When TlAgGeBr4 [P21/m] is calculated with r2SCAN+rVV10, the first-neighbor distance r(Ge–Br) is 2.50 Å, the first-neighbor distance r(Ag–Br) is 2.56 Å and the first-neighbor distance r(Tl–Br) is 3.23 Å.

When C on Si's site next to interstitial Cu in diamond cubic Si [Fd-3m] is calculated with HSE06, the pairing energy for EF at the VBM (positive if bound) is -0.07 eV and the pairing energy for EF at midgap (positive if bound) is -0.07 eV.

When a dilute Sn solute in δ-TaN [Fm-3m] is calculated with r2SCAN (remark: it replaces Ta; with a chemical potential of -0.6 eV for the replaced atom), the solution energy E_sol (elemental solute reference) is 3.29 eV.

We ran r2SCAN on a disordered solid solution of (YxLu1−x)2O3 (x = 0.625) [Ia-3] and found that its mixing enthalpy is 2.7 meV/atom, its interaction parameter of mixing Ω_mix is 0.029 eV per shared site, its volumetric mass density is 6.63 g/cm3 and its relative volume deviation from Vegard's law is 0.0 %.